First-principles data

Q: What does PBEsol ΔSCF on r²SCAN+rVV10 geometries give for a surface Hf atom (bonded to 4 O, and to 2 C of the adsorbate; 0.8 Å below the adsorbate-free surface's top heavy atom) beside intact adsorbed RuCp2 on pristine monoclinic HfO2(001) (0.95 nm⁻² coverage) (remark: its lab check passed, but had no case like this; the surface is metastable, as it has a lower form; its calibration, in a metal, may not carry over; a bond of the surface opens; less sure, as electrons probably drifted into a level that the hole pulls down; less sure for a transition metal in a compound)?
A: The core-level Hf 4f7/2 binding energy (from the vacuum level of the adsorbate-free surface, calibrated to one measured line) is 21.86 eV.